Calculated properties

Q: What does LDA give for the (10-11) surface of Mg2Sc2Pt3 in R-3m (11.6 Å film)?
A: The electron work function is 2.63 eV.

Task: estimate the PBEsol result for the (100) surface plane of ScNb2Si2 in #127 (17.1 Å thick layer).
Answer: electron work function 3.96 eV